crystal & system & theory & remark & dopant or impurity segregation energy, bulk Mo substitutional site as zero (negative if trapped) [eV] \\
\hline
Pt at the Σ13 (431)[-111] symmetric tilt grain boundary in bcc Mo & substituting for Mo 2.9 Å from the boundary plane, one solute atom per 1.01 nm² & r2SCAN meta-GGA & this method missed its lab check & -0.27 \\